Calculations on silicon substituting for boron in h-BN (at the measured lattice, charge 0, spin 1/2, about C3v symmetry, nucleus: B with 3 N at 1.44 to 1.45 Å, 4.4 Å from the atom with the most spin, mean of 3 alike) with r2SCAN on HSE06 geometries (remark: in a test radical the isotropic part was over 25% off the all-electron value) yield a ¹¹B isotropic HFCC of 0.23 MHz and a b(¹¹B) (A∥ = a + 2b) of 0.22 MHz.

Calculations on zinc blende AlN with Be on 25% of the cation sites and Ti on 25% of the cation sites (stress-free, one quasi-random Al24Be12Ti12N48 cell) with DFT-LDA (remark: not checked against measurements) yield a relative energy (wurtzite phase = 0) of 75.8 meV per formula unit.

Calculations on the gas-phase dissociative electron attachment e⁻ + Ni(CO)2(N2) → Ni(CO)2⁻ + N2 with CCSD(T)//ωB97X-D3(BJ) (remark: not checked against measurements; some of this molecule's thresholds have a large triples correction; spin-contaminated) yield a thermodynamic threshold energy at 0 K of 0.31 eV.

Calculations on germanium substituting for aluminum next to silicon substituting for aluminum in AlN (q = -1, S = 1/2, approximate Cs symmetry) with DD-PBE0 on HSE06 geometries (remark: this charge is never the stable one) yield a total aluminum spin population of 0.22 electrons, a total germanium spin population of 0.44 electrons, a total nitrogen spin population of 0.33 electrons and a total silicon spin population of 0.01 electrons.

With r2SCAN meta-GGA, we obtain for Si on Hf's site next to Ti on Hf's site in monoclinic HfO2 in P21/c (in its lowest form at each charge) (remark: not checked against measurements) a P<sub>min</sub> (q = 0), lowest principal value of the elastic dipole tensor P<sub>ij</sub> (P > 0 for expansion) of -22.4 eV, a middle principal value of the elastic dipole tensor P<sub>ij</sub> at q = 0 (positive = expands the crystal) of -2.6 eV and a highest principal component of the elastic dipole tensor, P<sub>max</sub> (charge state 0, positive for expansion of the host) of 1.4 eV.

Calculations on the Si-N cleavage reaction in the SiN_x wet etch by aqueous H<sub>3</sub>PO<sub>4</sub> (model cluster Si(OH)<sub>3</sub>-NHSi(NH<sub>2</sub>)<sub>3</sub>) (with 3 extra explicit water molecules and 1 M etchant, via an associative route) with ωB97M-V/C-PCM//B3LYP-D4 (remark: this method missed its lab check; in ωB97M-V/SMD it lies below a neighboring minimum, so is no barrier from that side) yield a free energy of the second transition state (Si–N bond breaking) relative to the isolated reactants at 25 °C of -7.7 kJ mol⁻¹.

With PBEsol on r2SCAN geometries, we obtain for Be<sub>i</sub> migration in Ti in P6<sub>3</sub>/mmc (remark: not checked against measurements; activation energies built on it missed their lab check) a diffusion barrier along [001] of 0.44 eV and an activation energy for migration in three dimensions of 0.50 eV.

With r2SCAN with half a core hole, we obtain for an O atom (neighbours Zn at 1.91 Å (which has 3 O), Ga at 1.91 Å (3 O), Zn at 1.92 Å (4 O), Zn at 2.11 Å (4 O); 2.74 Å from the defect) at an O vacancy (charge 0; the missing O was bonded to 1 In, 1 Ga and 1 Zn; nearest metals In at 1.4 Å, Ga at 1.4 Å, Zn at 2.6 Å, Zn at 3.4 Å and Zn at 3.5 Å) in a-InGaZnO<sub>4</sub> at a low density of 5.24 g/cm³ (remark: such values missed their lab check; a learned potential made the glass) an O K-edge NEXAFS onset shift referenced to the same atom without the defect of -0.60 eV and a centre-of-gravity shift of the O K-edge absorption spectrum with respect to the same atom in the defect-free cell of -0.07 eV.

Calculations on the reaction O-H* + O-Al(iBu)2* → (O)2Al(iBu)* + isobutane (later ligand exchange; following O-H* + Al(iBu)3 → O-Al(iBu)2* + isobutane; the grafted Al is bonded to one O and one OH of the surface) on hydroxylated α-Al<sub>2</sub>O<sub>3</sub>(0001) surface with 15.3 nm⁻² of bridging OH (simulation box cross-sectional area: 1.37 nm2) with rev-vdW-DF2//r2SCAN+rVV10 (remark: not checked against measurements) yield an energy of the separated products relative to the initial state of 0.24 eV, a best-site reaction energy to the separated products of -1.47 eV, a reaction energy to the adsorbed products, before desorption of -0.13 eV and a desorption energy of the gas-phase product of 0.37 eV.

Calculations on the prereaction complex for gas-phase formation of WO(OOH)F<sub>3</sub> and HF from WOF<sub>4</sub> and H<sub>2</sub>O<sub>2</sub> by protonolysis (total electron spin 0) with ωB97M-V//ωB97X-D3(BJ) (remark: not checked against measurements) yield an enthalpy relative to the separated reactants at 298 K of -68.6 kJ mol⁻¹.

With LAK on r2SCAN geometries, we obtain for an O atom (bonded to 3 Ga at 1.86 to 1.90 Å) in amorphous GaZnO_x (Ga/Zn = 2/1) (defect-free quenched configuration #4) (remark: such values missed their lab check; a learned potential made the glass) a ¹⁷O quadrupole coupling constant (C_Q) of 5.63 MHz.

With BEEF-vdW + harmonic transition-state theory on rescaled rev-vdW-DF2 geometries and vibrations, we obtain for H diffusion into the Mo(100) surface (1.3 hydrogen atoms nm⁻², surface to subsurface (depth ≤ 2.15 Å), most stable site in each region, no quantum tunneling) (remark: the same calculation in rev-vdW-DF2 missed its lab check; rough, as the saddle is mainly a motion of other atoms) a log₁₀ k (T = 200 °C, k in s⁻¹) of -1.5, a log₁₀ k (T = 300 °C, k in s⁻¹) of 1.0 and a log₁₀ k (T = 400 °C, k in s⁻¹) of 2.8.